Calculated properties

orthorhombic Ga₃Al₂AsSb₄ [Imm2], (100) facet, 6.4 Å film | SevenNet-0 (machine-learned potential) (remark: doubtful: the cell's symmetry or starting geometry may have kept it from a lower structure) | E_surf 0.4 J/m²
rhombohedral GaAlN₂ [R3m], (11-20) facet, 4.7 Å film | CHGNet 0.3.0 (machine-learned potential) | E_surf 1.4 J/m²
HfTiSi4 [C2/m], (001) surface, 19.2 Å film | PET-MAD-S 1.6 (machine-learned potential) | E_surf 1.7 J/m²
tetragonal MnGaGe [P4/nmm], (001) facet, 5.9 Å film | CHGNet 0.3.0 (machine-learned potential) | E_surf 0.2 J/m²
CsCl-type RuSi [Pm-3m], (110) surface, 4.1 Å film | DFT-PBEsol | E_surf 2.1 J/m²
tetragonal Mn₂As [P4/nmm], (100) facet, 3.6 Å film | PET-OMat-S (machine-learned potential) | E_surf 1.3 J/m²
orthorhombic CoFe [Cmmm], (010) facet, 15.9 Å film | MEAM (force field) | E_surf 2.2 J/m²
tetragonal CoNi₄Al₅ [P4/mmm], (110) facet, 4.0 Å film | MEAM (force field) | E_surf 1.5 J/m²
pyrite-type PtBi₂ [Pa-3], (001) facet, 6.7 Å film | DFT-r2SCAN (remark: doubtful: it includes the strain energy of another functional's geometry) | E_surf 0.6 J/m²
Ti3CN2 [P-3m1], (10-10) surface, 7.9 Å film | MACE-MPA-0 (machine-learned potential) | E_surf 3.2 J/m²
MoB2 [P63/mmc], (10-10) surface, 5.0 Å film | DFT-PBEsol | E_surf 2.8 J/m²
ScAuGe [P63mc], (10-10) surface, 3.7 Å film | MACE-MPA-0 (machine-learned potential) | E_surf 1.2 J/m²
trigonal Ga₃NAs₂ [P3m1], (11-20) facet, 7.5 Å film | PBEsol+D3(BJ) (remark: doubtful: it includes the strain energy of another functional's geometry) | E_surf 0.6 J/m²
ZnAsS [Pnma], (010) surface, 7.4 Å film | DFT-r2SCAN | E_surf 0.5 J/m²
rhombohedral K₄HgP₂ [R-3m], (11-20) facet, 8.4 Å film | PET-OMat-S (machine-learned potential) | E_surf 0.3 J/m²
tetragonal AgCuIn₄ [I422], (100) facet, 6.8 Å film | SevenNet-0 (machine-learned potential) | E_surf 0.4 J/m²